Formula & Symmetry & Method & Result \\
\hline
BaNi$_{2}$Sn & No. 166 & DFT (r2SCAN) & mean Bader atomic volume of barium 29.5 Å3; mean Bader atomic volume of nickel 18.2 Å3; mean Bader atomic volume of tin 27.0 Å3 \\
BeO & F-43m & DFT (r2SCAN) & mean Bader atomic volume of beryllium 1.4 Å3; mean Bader atomic volume of oxygen 12.3 Å3 \\
FeVO$_{4}$ & No. 2 & r²SCAN+U+rVV10 & mean Bader atomic volume of iron 7.5 Å3; mean Bader atomic volume of vanadium 7.5 Å3; mean Bader atomic volume of oxygen 13.7 Å3 \\
Ba$_{2}$Pt$_{6}$GaSn & No. 12 & DFT (r2SCAN) & mean Bader atomic volume of barium 26.0 Å3; mean Bader atomic volume of platinum 24.0 Å3; mean Bader atomic volume of gallium 14.1 Å3; mean Bader atomic volume of tin 19.8 Å3 \\
Sr$_{3}$Ag$_{2}$Sn & No. 65 & DFT (r2SCAN) & mean Bader atomic volume of strontium 21.3 Å3; mean Bader atomic volume of silver 37.7 Å3; mean Bader atomic volume of tin 45.8 Å3 \\
Ti$_{4}$CoGe & No. 124 & DFT (r2SCAN) & mean Bader atomic volume of titanium 13.3 Å3; mean Bader atomic volume of cobalt 19.1 Å3; mean Bader atomic volume of germanium 21.5 Å3 \\
Y$_{6}$PdS$_{4}$ & No. 63 & DFT (r2SCAN) & mean Bader atomic volume of yttrium 17.3 Å3; mean Bader atomic volume of palladium 39.8 Å3; mean Bader atomic volume of sulfur 26.9 Å3 \\
Rb$_{4}$AuO & No. 63 & r²SCAN+rVV10 & mean Bader atomic volume of rubidium 41.9 Å3; mean Bader atomic volume of gold 56.3 Å3; mean Bader atomic volume of oxygen 20.7 Å3 \\